Simulation summary

A 2D sheet of MoSSe was studied in rSCAN, where its E_vac − E_VBM equals 5.87 eV. A 2D sheet of Sn₂ZrSe₆ was studied in PBE, where its E_vac − E_VBM equals 5.96 eV. Within HSE06, a 2D sheet of gallium telluride is found to have an E_vac − E_VBM of 5.74 eV. Within LDA+SOC, a 2D sheet of ordered Hf₀.₅Zr₀.₅Se₃ (in-plane strain: +3%, biaxial) (remark: doubtful) is found to have an E_vac − E_VBM of 5.50 eV. A sheet of BiSbSe3 (+0.75% biaxial strain in its plane) was studied in PBEsol (remark: doubtful), where its E_vac − E_VBM equals 5.72 eV. Within HSE06@PBE, a 2D sheet of ordered GeS₀.₅Se₀.₅ (in-plane strain: -1.2%, biaxial) is found to have an E_vac − E_VBM of 4.74 eV. Within PBE, a 2D sheet of tin monoxide is found to have an E_vac − E_VBM of 5.48 eV. A 2D sheet of ordered Hf₀.₅Zr₀.₅S₂ (uniaxial ΔL/L0 = +3% along the in-plane direction orthogonal to a shortest lattice vector) was studied in PBE0@PBE, where its E_vac − E_VBM equals 7.34 eV. Within r2SCAN, a 2D sheet of Cd₂AsBr (ΔL/L0 = +2.4% along the in-plane direction orthogonal to a shortest lattice vector, other dimensions clamped) (remark: doubtful) is found to have an E_vac − E_VBM of 4.60 eV. A sheet of PtS2 (+4.8% biaxial strain in its plane) was studied in HSE06@PBE, where its E_vac − E_VBM equals 6.78 eV. Within PBEsol, a 2D sheet of ordered ZrSe₁.₅S₀.₅ (in-plane strain: +3%, biaxial) (remark: doubtful) is found to have an E_vac − E_VBM of 5.93 eV. A 2D sheet of SnZrS₄ was studied in LDA, where its E_vac − E_VBM equals 6.64 eV. Within revPBE+SOC, a 2D sheet of indium monotelluride (uniaxial ΔL/L0 = +0.5% along the in-plane direction orthogonal to a shortest lattice vector) is found to have an E_vac − E_VBM of 5.19 eV. Within optB88-vdW, a 2D sheet of GeBi₂Te₄ (in-plane strain: +3%, biaxial) (remark: doubtful) is found to have an E_vac − E_VBM of 4.98 eV. Within HSE06@PBE, a 2D sheet of BiSbSe₂Te (in-plane strain: +3%, biaxial) is found to have an E_vac − E_VBM of 6.16 eV. A sheet of Sn2GeSe6 (+3% biaxial strain in its plane) was studied in HSE06@PBE, where its E_vac − E_VBM equals 6.53 eV.